Q: What does r2SCAN+rVV10 give for HfCl4 adsorbed on a full inhibitor layer of dichlorodimethylsilane (bound by SiMe2Cl2 + H* → SiC2H6Cl* + HCl; 3.3 per nm²), less one molecule per cell, on a-HfO2 (6.7 OH/nm²) (1.19 nm² cell) (remark: one patch of a glass that a learned potential made)?
A: The d(Hf_mol···Cl_inh), shortest is 2.72 angstrom, the shortest distance from the molecule's Cl to the surface's Hf is 2.71 angstrom, the shortest distance from the molecule's Hf to the surface's O is 2.10 angstrom, the z-position of the precursor Hf relative to the top heavy atom of the undisturbed layer is 0.0 angstrom and the net Bader charge of the adsorbed molecule is -0.09 e.